First-principles data

α-MoSi₂, isolated Zr solute atom | r²SCAN (remark: it replaces Mo) | enthalpy of solution at saturation 1.99 eV | volume difference relative to the pure host 8.4 Å³ per solute atom
monoclinic Cu₈O₇(110) surface (space group Cm), outermost layer O, subsurface 2 Cu and O | r²SCAN | workfunction 5.1 eV
monoclinic Tl₂UO₂S₂ (space group C2/m) | HSE06 | calculated electronic band gap of a single layer 1.99 eV
Cd4Te3Se (space group Pmm2), N on Se's site | HSE06 | ε(0/−1) − Ev 0.04 eV | Ec − ε(0/−1) 1.35 eV